DFT results

Within r²SCAN (our DFT code, on a learned potential's structure, lead ang: 30, mesh ang: 28, transmission mesh ang: 130), the Σ19(116) GB of Mo decorated with S in interstice 2 is found to have a specific grain boundary resistance of 1.161 fΩ m².
Within r²SCAN (our DFT code, mesh ang: 32, transmission mesh ang: 130), a Σ5(310) grain boundary in Co with P in hole 2 and N for its roomy atom is found to have a specific grain boundary resistance of 1.310 fΩ m².
a Σ13(134) grain boundary in Rh with Si in hole 1 was studied in r²SCAN (our DFT code, on a learned potential's structure), where its specific grain boundary resistance equals 0.506 fΩ m².
Within r²SCAN (our DFT code, on a learned potential's structure, cutoff ev: 550, lead ang: 28, mesh ang: 28, transmission mesh ang: 180), a (10-13) grain boundary in ruthenium with carbon occupying interstitial position 1 is found to have a specific grain boundary resistance of 0.381 fΩ m².
Within r²SCAN (CP2K, on a learned potential's structure, mesh ang: 28, transmission mesh ang: 130), the Σ9(114) Mo GB co-doped with S and C at interstitial positions 1 and 3, respectively, and another S replacing the Mo atom with the small local volume is found to have a specific grain boundary resistance of 1.634 fΩ m².
a (11-22) grain boundary in Ru was studied in LDA (CP2K, unrelaxed, basis: double-ζ polarised, grid ry: 600, mesh ang: 30, reach ang: 12, transmission mesh ang: 130), where its specific grain boundary resistance equals 0.401 fΩ m².
the Cu Σ5(210) grain boundary with S at interstitial site 1 was studied in LDA (CP2K, on a learned potential's structure), where its specific grain boundary resistance equals 0.75 fΩ m².
a Ru (10-13) GB with O and N co-segregated to interstice 1 and the compressed substitutional site respectively was studied in r²SCAN (CP2K, on a learned potential's structure, mesh ang: 28, transmission mesh ang: 130), where its specific grain boundary resistance equals 0.588 fΩ m².
a Σ5(310) grain boundary in Co with P in hole 2 and C for its roomy atom was studied in r²SCAN (our DFT code, mesh ang: 32, transmission mesh ang: 130), where its specific grain boundary resistance equals 1.021 fΩ m².
a Σ7(123) grain boundary in Mo with O at interstitial site 1 and C at interstitial site 3 was studied in LDA (CP2K, on a learned potential's structure, mesh ang: 28, transmission mesh ang: 130), where its specific grain boundary resistance equals 1.580 fΩ m².
Within LDA (CP2K, on a learned potential's structure, mesh ang: 28, transmission mesh ang: 130), W Σ3(110) twist GB with N_W (tight site) is found to have a specific grain boundary resistance of 1.742 fΩ m².
a (20-23) grain boundary in Ru with O in hole 1 was studied in LDA (CP2K, on a learned potential's structure), where its specific grain boundary resistance equals 0.714 fΩ m².
a Σ27(115) Rh GB with B_i in cavity 1 was studied in r²SCAN (CP2K, on a learned potential's structure, mesh ang: 28, transmission mesh ang: 130), where its specific grain boundary resistance equals 0.422 fΩ m².
a Σ19(331) boundary in iridium with oxygen replacing the host atom at the spacious site was studied in LDA (CP2K, on a learned potential's structure), where its specific grain boundary resistance equals 0.852 fΩ m².
Within r²SCAN (CP2K, on a learned potential's structure, mesh ang: 28, transmission mesh ang: 130), the Rh Σ5(210) grain boundary with F at interstitial site 1 is found to have a specific grain boundary resistance of 0.47 fΩ m².
the Cu Σ5(310) grain boundary with C at interstitial site 1 was studied in LDA (SIESTA, on a learned potential's structure, basis: double-ζ polarised, mesh ang: 28, transmission mesh ang: 130), where its specific grain boundary resistance equals 0.61 fΩ m².
Within r²SCAN (CP2K, on a learned potential's structure, mesh ang: 28, transmission mesh ang: 130), a Σ3(112) grain boundary in W with P at interstitial site 1 is found to have a specific grain boundary resistance of 1.285 fΩ m².
Within LDA (SIESTA, unrelaxed, basis: double-ζ polarised, mesh ang: 28, transmission mesh ang: 130), a Σ13(510) copper grain boundary in its second structural variant is found to have a specific grain boundary resistance of 0.146 fΩ m².
a Σ5(310) boundary in iridium with B occupying interstice 1 and C occupying interstice 2 was studied in LDA (CP2K, on a learned potential's structure), where its specific grain boundary resistance equals 0.837 fΩ m².
a Σ = 9 (221) CSL boundary in iridium with the atom at the expanded site replaced by fluorine was studied in LDA (CP2K, on a learned potential's structure), where its specific grain boundary resistance equals 0.843 fΩ m².
a Σ11(113) grain boundary in Cu with O in hole 1 and O in hole 2 was studied in r²SCAN (our DFT code, on a learned potential's structure, mesh ang: 28, transmission mesh ang: 130), where its specific grain boundary resistance equals 1.486 fΩ m².
Within LDA (SIESTA, on a learned potential's structure, single-ζ), the Ru GB (11-23) (int. C at position 1, int. S at position 2, loose-site vacancy, sub. C at the tight site) is found to have a specific grain boundary resistance of 0.803 fΩ m².
a Σ3(111) Ir bicrystal with B inserted at grain-boundary interstitial site 1 (2× supercell) was studied in r²SCAN (CP2K, on a learned potential's structure, mesh ang: 28, transmission mesh ang: 130), where its specific grain boundary resistance equals 0.456 fΩ m².
Within r²SCAN (CP2K, on a learned potential's structure, mesh ang: 28, transmission mesh ang: 130), a (11-23) grain boundary in Ru with S in hole 1 and S in hole 2 and its roomy atom taken out and its tight atom taken out is found to have a specific grain boundary resistance of 0.94 fΩ m².
Within LDA (SIESTA, on a learned potential's structure, single-ζ), the Σ17(530) Mo GB with O_Mo at the loose site is found to have a specific grain boundary resistance of 1.015 fΩ m².
Within r²SCAN (CP2K, on a learned potential's structure, mesh ang: 28, transmission mesh ang: 130), a (11-23) grain boundary in Ru with S in hole 1 and S in hole 2 and its roomy atom taken out and O for its tight atom is found to have a specific grain boundary resistance of 0.919 fΩ m².
the Mo Σ3(112) grain boundary was studied in LDA (SIESTA, unrelaxed, basis: single-ζ polarised, mesh ang: 28, reach ang: 9, transmission mesh ang: 130), where its specific grain boundary resistance equals 0.572 fΩ m².
a Σ17(530) grain boundary in Mo with C in hole 1 was studied in r²SCAN (CP2K, on a learned potential's structure, mesh ang: 27, transmission mesh ang: 130), where its specific grain boundary resistance equals 0.754 fΩ m².
a Σ11(113) GB in Co with interstitial N at site 1 was studied in r²SCAN (our DFT code, cutoff ev: 550, lead ang: 28, mesh ang: 32, transmission mesh ang: 130), where its specific grain boundary resistance equals 0.974 fΩ m².
Within r²SCAN (our DFT code, mesh ang: 32, transmission mesh ang: 130), the Co Σ5(210) grain boundary with P at interstitial site 1 is found to have a specific grain boundary resistance of 1.117 fΩ m².
Within r²SCAN (our DFT code), the Co Σ9(221) GB (2× supercell) with interstitial S at site 1 and substitutional F at the small-volume site is found to have a specific grain boundary resistance of 1.081 fΩ m².
a Σ3(111) grain boundary in W with O at interstitial site 1 was studied in r²SCAN (CP2K, on a learned potential's structure, mesh ang: 28, transmission mesh ang: 130), where its specific grain boundary resistance equals 1.269 fΩ m².